formula	space group	case	functional	remark	result
PDMAT on a bare Ta(110) slab	-	associative (non-dissociative) adsorption at 0.81 nm⁻²	r2SCAN+rVV10	partly dissociated, with a bond stretched by over 18%; at best metastable, as a reacted form is lower in r2SCAN+rVV10	deformation energy of the surface 0.74 eV; deformation energy of the adsorbate 3.81 eV; interaction energy of the deformed adsorbate and surface -6.71 eV; nonlocal dispersion term of the adsorption energy -1.46 eV
gaseous SiH2FCl	-	name: chlorofluorosilane	binary-encounter-Bethe (BEB) theory on G0W0 levels//ωB97X-D3(BJ)	not checked against measurements	electron-impact ionization rate coefficient (Maxwellian electrons, kT = 2 eV) 7.7e-17 m³/s; electron-impact ionization rate coefficient (Maxwellian electrons, kT = 3 eV) 9e-16 m³/s; electron-impact ionization rate coefficient (Maxwellian electrons, kT = 5 eV) 7.6e-15 m³/s; electron-impact ionization rate coefficient (Maxwellian electrons, kT = 10 eV) 4.7e-14 m³/s
unsupported 4-cation-layer (010) slab cleaved from ferroelectric o-HfO2 (Pca21)	-	polar axis along c, 2 H2O adsorbed on each surface per 26 Å² cell	r2SCAN+rVV10	not checked against measurements; the bare film is only metastable; sensitive to the arrangement of H	change in ionisation energy from the bare film (from the bulk band edge, mean of both faces) -0.59 eV
a-In-Zn-O (cation ratio In:Zn = 5:1)	-	O atom (bonded to 3 In and 1 Zn; 2.90 Å from the defect) at interstitial H (charge +1; as a hydroxyl; nearest metals In at 2.6 Å, In at 2.6 Å, In at 2.6 Å, In at 2.8 Å and Zn at 2.8 Å)	DFT-r2SCAN	not checked against measurements; a learned potential made the glass; includes a lasting rearrangement of the glass; without the cell's charged background, about 0.2 eV higher per unit of positive charge; with the core hole its sign may differ	initial-state O 1s binding-energy shift (relative to its element's mean in the defect-free film) 0.28 eV; initial-state O 1s binding-energy shift (relative to the same atom without the defect) 0.13 eV
amorphous In-Ga-Zn oxide (In:Ga:Zn = 5:1:6)	-	In atom (bonded to 5 O at 2.08 to 2.34 Å), defect-free, quenched sample 7	LAK on r2SCAN geometries	such values missed their lab check, which had only other elements; a learned potential made the glass	quadrupole coupling C_Q of ¹¹⁵In 243 MHz
a-InGaZnO4 (cooling rate 3 K/ps)	-	Zn atom (bonded to 4 O; 2.60 Å from the defect) at interstitial H (charge -1; as a hydroxyl; nearest metals Zn at 2.5 Å, In at 2.5 Å, Zn at 2.5 Å, In at 2.6 Å and Zn at 2.6 Å)	HSE06 on r2SCAN geometries	such values missed their lab check; a learned potential made the glass; it may ionize in a larger cell; metals trap two of the electrons, and in HSE06 such forms are almost never as stable as charge +1; includes a lasting rearrangement of the glass	quadrupole coupling C_Q of ⁶⁷Zn -17.3 MHz
InF3(01-12)	-	reaction In* + F* + H2O(g) → In(OH)* + HF(g) at a top In atom (originally bonded to 6 F), 1.17 nm² cell	rev-vdW-DF2//r2SCAN+rVV10	not checked against measurements	reaction energy of the ligand's uptake 0.06 eV
gaseous Ta(NH2)3	-	name: triamidotantalum	G0W0@ωB97X-D3(BJ)//ωB97X-D3(BJ)	not checked against measurements	binding energy of occupied level 7 (counted from the highest, with levels of like energy grouped) 26.0 eV
amorphous In-Ga-Zn oxide (In:Ga:Zn = 1:2:1)	-	Zn atom (bonded to 5 O; to 6 O without the defect; 2.65 Å from the defect) at an O vacancy (charge 0; the missing O was bonded to 2 Ga and 1 Zn; nearest metals Ga at 1.6 Å, Ga at 1.9 Å, Zn at 2.6 Å, Ga at 3.0 Å and Ga at 3.1 Å)	LAK on r2SCAN geometries	such values missed their lab check; a learned potential made the glass	quadrupole coupling C_Q of ⁶⁷Zn -16.4 MHz
surface decomposition of Al(C2H5)2Cl* to Al(C2H5)2* + Cl* on the Al termination of NiAl(100)	-	-	r2SCAN+rVV10//rev-vdW-DF2	the same calculation in rev-vdW-DF2 missed its lab check	activation barrier from the adsorbed reactant 0.17 eV; energy of the transition state relative to the gas-phase reactant -2.10 eV
thermal ALD of ZrSi2 on Si-terminated ZrSi2(021) (axes c < a < b) from ZrCpCl3, then Si2Cl6, then H2	-	doses: 10 Pa for 2 s then 100 Pa for 10 s then 100 Pa for 10 s, with 5 s purges	a mean-field microkinetic model on optB88-vdW//rev-vdW-DF2 (worse than guessing on published processes)	this model missed its lab check; the model has no sink for the precursor's carbon, so any that stays limits growth; no growth of ZrSi2, with solid ZrCl3 favoured; that may be false, as this functional puts deposition too far uphill	net Si growth per cycle (100 °C) 0.0074 atoms/nm²; net Zr growth per cycle (100 °C) 0.00 atoms/nm²; net Si growth per cycle (200 °C) -0.0052 atoms/nm²; net Zr growth per cycle (200 °C) 0.00 atoms/nm²
(0001) surface of β-Si3N4 bearing 6.0 NH2 and 6.0 NH per square nanometer	-	band of the scissor of NH2 bonded to Si (mixed with the scissor of NH2 bonded to Hf; scissor of NH2 bonded to Hf and Si; 4 modes per cell) at the reacting site after the step N-HfCl(NH2)2* + NH3 → N-Hf(NH2)3* + HCl (earlier: HfCl4 binds at N-H and loses Cl as HCl, then NH3 replaces the grafted group's Cl with NH2, releasing HCl (twice)), cell area 1.5 nm²	rev-vdW-DF2	not checked against measurements; the product may have lower forms	infrared intensity (per cell, field normal to the surface) 86 km/mol
Si0.5Ge0.5(100)-(2×1), with one Cl on each dimer atom	-	etch step (*GeCl)(*Si)2SiCl + HCl(g) → (*GeCl)(*Si)SiCl2 + *SiH (HCl breaking the Si-Si back bond), at the Si that starts bonded to Cl at 2.05, Si at 2.34, Si at 2.36 and Ge at 2.47 Å, whose 2.36 Å bond breaks, 1.22 nm² cell	HSE06-D3(BJ)//r2SCAN+rVV10 with a ωB97M-V cluster correction	not checked against measurements; one random arrangement of the alloy	adsorption energy before reaction (negative if bound) -0.16 eV; reaction energy (from the separated reactants to the product) -0.11 eV
polar orthorhombic (Pca21) Hf0.5Zr0.5O2 with Mg on 3.12% of the cation sites, compensating vacancies on 1.56% of the O sites and uncompensated vacancies on 1.56% of the O sites	-	stress-free, one quasi-random Zr16Hf15MgO62 cell, uniform polarization reversal through the tetragonal structure	DFT (LDA)	not checked against measurements	switching barrier 47.6 meV per formula unit; energy of the reversed state relative to the start, with the dopants left in place 13.9 meV per formula unit; spontaneous polarization (half the charge switched along c) 52.6 μC/cm²
hafnium monocarbide (HfC)	#225	germanium impurity atoms dissolved, chemical potentials bounded by the elemental phases or spontaneous vacancy formation, competing compounds not considered	optB86b-vdW on r2SCAN geometries	the same calculation in r2SCAN missed its lab check	equilibrium activation energy of diffusion by Hf vacancies, from its most stable site (Hf-rich) 15.37 eV; equilibrium activation energy of diffusion by C vacancies, from its most stable site (Hf-rich) 3.41 eV; equilibrium activation energy of diffusion by Hf vacancies, from its most stable site (C-rich) 11.12 eV; equilibrium activation energy of diffusion by C vacancies, from its most stable site (C-rich) 4.83 eV
2H-aluminum nitride	-	pair made of a Zr atom occupying an Al lattice site and a Zn atom occupying an Al lattice site, lowest-energy structure taken separately for each charge	DFT-HSE06	its two charges lie on unlike sites or axes; not checked against measurements	transition level above the valence band top at a hydrostatic volume change of -1.5% (0/-1) 5.052 eV; transition level above the valence band top at a hydrostatic volume change of +1.5% (0/-1) 5.001 eV; transition level above the valence band top at -2% biaxial strain in the (001) plane (0/-1) 5.370 eV; transition level above the valence band top at +2% biaxial strain in the (001) plane (0/-1) 4.700 eV; transition level above the valence band top at -1% strain under uniaxial stress along [100] in the most favourable orientation (0/-1) 5.082 eV; transition level above the valence band top at +1% strain under uniaxial stress along [100] in the most favourable orientation (0/-1) 4.959 eV
cubic Y2O3	Ia-3	F on O's site next to Hf on Y's site, charge -1, spin 1/2, on the Y site with 6 O at a mean 2.28 Å, about C1 symmetry, nucleus: Y with 6 O at 2.24 to 2.39 Å, 3.77 Å from the atom with the most spin	PBEsol on HSE06 geometries	hardly checked against measurements for such a metal; the orbital term is left out, and may be large; the isotropic part lacks core polarization	isotropic ⁸⁹Y hyperfine coupling a -27.7 MHz; axial ⁸⁹Y hyperfine coupling b (A∥ = a + 2b) -2.85 MHz
initially clean Rh(111) after adsorption of 1.3 I atoms per nm²	-	reaction 1/2 I2(g) → I(surface), 0.75 nm² surface cell	rev-vdW-DF2//r2SCAN+rVV10	r2SCAN+rVV10 missed its lab check; its electronic state is in doubt; r2SCAN+rVV10's magnetism here may be an artefact	mean reaction energy (from zero up to this coverage) -2.26 eV
cubic indium sesquioxide	-	Se atom occupying an O lattice site, total magnetic moment 0 μB for q = +4 and 1 μB for q = +3	r2SCAN + one-dimensional multiphonon theory with HSE06 coupling	it has rearranged away from the named sites; one charge is never the lowest (negative U); from an extrapolated curve; other routes probably dominate; such values missed their lab check badly, and real capture can be far faster	direct multiphonon capture cross-section at 300 K (electron capture at charge +4) 1.8e-18 cm²
a-Ga-Zn-O (cation ratio Ga:Zn = 5:1)	-	12 O atoms (those within 4 Å of the defect) at an O vacancy (charge +2; the missing O was bonded to 3 Ga; nearest metals Ga at 2.0 Å, Ga at 2.1 Å, Ga at 2.7 Å, Ga at 2.9 Å and Ga at 3.3 Å)	DFT-r2SCAN	not checked against measurements; a learned potential made the glass; includes a lasting rearrangement of the glass; without the cell's charged background, about 0.2 eV higher per unit of positive charge	mean initial-state O 1s binding-energy shift (relative to the same atoms without the defect) 0.09 eV
wurtzite GaN	P63mc	Fe on Ga's site next to a vacancy of Ga, net spin 5 μB at charge -1 and 6 μB at charge -2	DFT-r2SCAN	may be a broken-symmetry spin state; the spin is unsure; a lower electronic state was found; such values missed their lab check	relaxation energy (charge -1, from the geometry of charge -2) 0.37 eV; Huang Rhys factor (charge -1, from the geometry of charge -2) 6.8; effective phonon energy (charge -1, along the -1/-2 configuration coordinate) 42 meV; relaxation energy (charge -2, from the geometry of charge -1) 0.43 eV; Huang Rhys factor (charge -2, from the geometry of charge -1) 7.8; effective phonon energy (charge -2, along the -1/-2 configuration coordinate) 46 meV
MgO	Fm-3m	N on O's site next to Ti on Mg's site, in its lowest form at each charge	DFT-HSE06	the supercell may bias an open shell's anisotropy; not checked against measurements	slope of the formation energy with tensile biaxial strain in the (001) plane (charge 0, minimum over orientations) -77 meV/%; slope of the formation energy with tensile biaxial strain in the (001) plane (charge 0, maximum over orientations) -46 meV/%; slope of the formation energy with tensile strain under uniaxial stress along [110] (charge 0, minimum over orientations) -37 meV/%; slope of the formation energy with tensile strain under uniaxial stress along [110] (charge 0, maximum over orientations) -22 meV/%
ruthenium metal (Ru)	#194	substitutional-interstitial Ti-H pair (Ti on the Ru site), separated by 4.28 Å, 1 host atom adjacent to both, 6 Ru around H, 96-site supercell	PBEsol on rescaled r2SCAN geometries	not checked against measurements	binding energy (positive if they attract) -0.006 eV
SiH3Cl* → SiH2Cl* + H* on the Si-terminated NbSi2(10-12) surface with 3.9 N(CH3)2/nm² preadsorbed	-	surface cell area 1.53 nm²	rev-vdW-DF2	this method missed its lab check on clean surfaces' barriers; an adsorbed state may be short-lived; the layer rearranges into a higher form than its reference, and a lower one may exist	activation barrier from the adsorbed reactant 0.13 eV
conversion of adsorbed AlH(CH3)2Cl and adsorbed NiCl into adsorbed Al(CH3)2Cl and adsorbed NiHCl on Al-terminated Ni2Al3(10-11)	-	-	harmonic transition-state theory on optB88-vdW//rev-vdW-DF2	the same calculation in rev-vdW-DF2 missed its lab check on barriers; no saddle was found on the path	log10 of the forward rate constant in s⁻¹ (200 °C, per site at unit coverages) 9.0; log10 of the forward rate constant in s⁻¹ (300 °C, per site at unit coverages) 9.8; log10 of the forward rate constant in s⁻¹ (400 °C, per site at unit coverages) 10.3; log10 of the backward rate constant in s⁻¹ (300 °C, per site at unit coverages) 11.3
F-modified Si(100) (13.5 F nm⁻² added to the bare p(2×2) buckled-dimer reconstruction)	-	one impact of a neutral 25 eV Ar atom, incident along the normal, aimed at a point 0.1 Å from the highest atom, which is F, on a line that passes 0.10 Å from F 1.0 Å above the top and 1.01 Å from Si 0.2 Å below the top, slab at 0 K, depths below the host's highest atom, negative above it	r2SCAN molecular dynamics	one trajectory, not a mean	kinetic energy of the slab (at 509.2 fs) 2.62 eV
zinc telluride (ZnTe)	#216	C atom occupying a Te lattice site, q = -2, no scattering by free electrons or holes	PBEsol (partly with r2SCAN force constants) + T-matrix and Boltzmann transport	the same calculation in r2SCAN missed its lab check on dopants that give free carriers; the defect's scattering is probably a little low	threshold defect concentration (lowering the lattice thermal conductivity at 300 K by 10%) 1.6e+19 cm⁻³; threshold defect concentration (lowering the lattice thermal conductivity at 300 K by 50%) 1.9e+20 cm⁻³
the reaction SiBr4* → SiBr3* + Br* on Si-terminated Mo3Si(110) precovered with 11.8 Si per nm²	-	1.35 nm² cell	r2SCAN+rVV10//rev-vdW-DF2	the same calculation in rev-vdW-DF2 missed its lab check on clean surfaces' barriers; the saddle is mainly another motion than the bond's breaking	activation barrier from the adsorbed reactant 0.47 eV; energy of the transition state relative to the gas-phase reactant -0.11 eV
zincite (zinc(II) oxide)	-	Ir atom occupying a Zn lattice site, charge +1, spin 1, about Cs symmetry, nucleus: O with 4 Zn at 1.95 to 1.97 Å, 4.97 Å from the atom with the most spin, mean of 2 alike	DFT-HSE06	-	principal ¹⁷O hyperfine value (smallest in size) -1.65 MHz; principal ¹⁷O hyperfine value (middle in size) -1.68 MHz; principal ¹⁷O hyperfine value (largest in size) -3.01 MHz; core-polarization part of the isotropic ¹⁷O hyperfine coupling 0.28 MHz
Ge vacancy near the interface of pseudomorphic Si on Si0.75Ge0.25(001)	-	2.1-Å depth into Si0.75Ge0.25 relative to interface 1, bonded to 4 Si atoms	DFT-HSE06	one site in one model	net spin moment (charge state 0) 0.00 μB; shortest distance across the vacancy, Si-Si (charge state 0) 2.94 Å
non-crystalline SnO2	-	one H2 molecule, at one cell's bottleneck, in a ring of 4 Sn and 4 O atoms, centred 1.6 Å from the nearest atom of the undisturbed glass, closest contact H to O 1.79 Å	r2SCAN+rVV10	a learned potential made the glass; for the intact gas, which may also react with the glass	length of the hop over the barrier 3.5 Å; largest net move of an atom of the glass in the hop over the barrier 0.7 Å; barrier of that single hop from its shallower side (at coarser settings) 0.92 eV; barrier of that single hop from its deeper side (at coarser settings) 2.02 eV
clean W(110) surface	-	one impact of a neutral 25 eV Kr atom, impacting along the normal, in-plane distances 0.87 Å from the uppermost W and 0.84 Å from an W 2.1 Å below the top, at 0 K	r2SCAN molecular dynamics	not checked against measurements; one trajectory, not a mean	number of the slab's bonds left broken 0.00